Simulation summary

## reaction Ru(C2H5)Cp(CO)2* → Ru(cyclo[CCHCHCHCH])(C2H5)(CO)2* + H* on Ru(10-15) precovered with 8.9 NH per nm², 1.69 nm² cell
r2SCAN+rVV10//rev-vdW-DF2 results
remark: the same calculation in rev-vdW-DF2 missed its lab check on clean surfaces' barriers
transition-state energy relative to the adsorbed reactant: 1.10 eV
E_TS relative to the gas-phase reactant: -0.95 eV

## the reaction HCOOH* → HCO* + OH* on Mo(110) precovered with 5.3 Br per nm², 1.12 nm² cell
RPBE//rev-vdW-DF2 results
remark: the layer rearranges into a higher form than its reference, and a lower one may exist; the reactant is unbound in this method, so this means little
transition-state energy relative to the adsorbed reactant: 0.30 eV